DFT results

When Y2SiS (space group P4/mmm) is calculated with DFT (PBEsol), the min. optical phonon freq. at Γ (imag. as negative) is 110.1 cm⁻¹.
We ran HISS on Cs2PtCl2Br2 (space group Pmm2) ((001)-plane biaxial strain: -1%) and found that its min. optical phonon freq. at Γ (imag. as negative) is 49.27 cm⁻¹.